compound & symmetry & case & functional & remark & result \\
\hline
CrB2 & P6_3/mmc & neutral vacancy on the B sublattice (V_B) (site 1 of 3), supercell of 48 atoms & r²SCAN & - & average outward breathing displacement of the defect's nearest neighbours -0.089 Å; largest host-atom relaxation distance 0.089 Å \\
IrNi3Ge2 & Pmc21 & neutral Ge vacancy (next to 4 Ir and 5 Ni), 24-atom cell, from the pure elements & optB88-vdW & doubtful: it includes the strain energy of another functional's geometry & formation enthalpy 1.66 eV \\
Hf3Sn2S5Se5 & P3m1 & - & r²SCAN0 & - & calculated largest energy gap near the Fermi level 1.983 eV; calculated energy gap between occupied and unoccupied states 1.983 eV \\
NiScMg(001) surface & Cmcm & 5.7 Å thick layer & r²SCAN+rVV10 & - & γ_surf 1.50 J m⁻² \\
AlGaAu2Ca & I-4m2 & - & PBEsol & - & ΔH_f -0.61 eV per atom \\
Au2In6Sn & P-3m1 & (10-10) surface, 16.1 Å film & PBEsol & - & vacuum work function 4.17 eV \\
GaInZrSc(110) surface & P4mm & 4.3 Å thick layer & PBEsol & - & γ_surf 1.32 J m⁻² \\
TlCu2InCl6 & R-3 & - & DD-RSH-CAM & - & calculated largest energy gap near the Fermi level 4.808 eV; calculated energy gap between occupied and unoccupied states 4.808 eV \\